According to PBE+D3(BJ), LaYGeI₂ [R3m, rhombohedral] has a bulk modulus of 26 GPa.
At the PET-OMAD-S (machine-learned potential) level, LaTi₃Si₄ [Pm, monoclinic] shows a bulk modulus of 100 GPa.
According to MACE-MPA-0 (machine-learned potential), WMoB₄ [R3m, rhombohedral] has a bulk modulus of 342 GPa.
According to SevenNet-0 (machine-learned potential), HfZr₃Mn₈ [P3m1, trigonal] has a bulk modulus of 165 GPa.
According to PET-MAD-S 1.6+D3(BJ) (machine-learned potential), In₂Ga₃AlAs₃P₃ [P1, triclinic] has a bulk modulus of 69 GPa.
According to PBEsol, NaLiGeTeO6 [R3] has a bulk modulus of 51 GPa.
According to PET-MAD-S 1.6 (machine-learned potential), SnSi₂C₃ [Imm2, orthorhombic] has a bulk modulus of 188 GPa.
According to PET-OMat-S (machine-learned potential), In₃GaAlP₅ [R3m, rhombohedral] has a bulk modulus of 65 GPa.
According to SevenNet-l3i5 (machine-learned potential), Sn₂Ge₃Se₂S₃ [Cm, monoclinic] has a bulk modulus of 22 GPa.
According to PET-OMat-S (machine-learned potential), AlGa₅PAs₂Sb₃ [Pm, monoclinic] has a bulk modulus of 53 GPa.
At the PET-OMat-S (machine-learned potential) level, Cd₃Zn₅S₈ [Pm, monoclinic] shows a bulk modulus of 61 GPa.
At the MACE-MPA-0 (machine-learned potential) level, ThPt₃ [P6₃/mmc, hexagonal] shows a bulk modulus of 177 GPa.
At the LDA level, Ni₃Sn₂Sb₂ [C2/m, monoclinic] shows a bulk modulus of 120 GPa.
At the MACE-MPA-0 (machine-learned potential) level, KRbSn₂O₃ [R-3m, rhombohedral] shows a bulk modulus of 21 GPa.
At the PBEsol level, SnSiGe₂ [Cm, monoclinic] shows a bulk modulus of 65 GPa.
According to GFN1-xTB (tight binding), Al₂Ga₆PAs₇ [Cm, monoclinic] has a bulk modulus of 56 GPa.
Experiment gives SrTiO3 (Pm-3m) a bulk modulus of 174.1 GPa (perovskite, cubic, 298 K, adiabatic, from single-crystal elastic constants, ultrasonic pulse). According to rigid-ion Morse (force field), cubic strontium titanium oxide [Pm-3m, cubic] has a bulk modulus of 169 GPa.
At the PET-OMat-S (machine-learned potential) level, Ni2GeSi [P21/m] shows a bulk modulus of 146 GPa.
According to PET-MAD-S 1.6 (machine-learned potential), In₂GaAsSb₂ [Imm2, orthorhombic] has a bulk modulus of 56 GPa.
At the MACE-MPA-0 (machine-learned potential) level, Li₈SnWO₈ [P-1, triclinic] shows a bulk modulus of 66 GPa.
At the SevenNet-l3i5+D3(BJ) (machine-learned potential) level, Zn₂HfSnO₆ [Cm, monoclinic] shows a bulk modulus of 120 GPa.
At the PET-OMat-S (machine-learned potential) level, PtNiGeSi [P21/m] shows a bulk modulus of 146 GPa.
According to PET-OMat-S (machine-learned potential), Pd₃Ni₅ [Pm, monoclinic] has a bulk modulus of 182 GPa.
At the PET-OMAD-S (machine-learned potential) level, Ti2NP [R-3m] shows a bulk modulus of 191 GPa.